DFT results

Compound, Symmetry, Method, Computed band gap [eV]
Tl2Cu2SeS3, C2, HSE06, 0.00
Ca2AlTiO5, Cc, HSE06, 1.94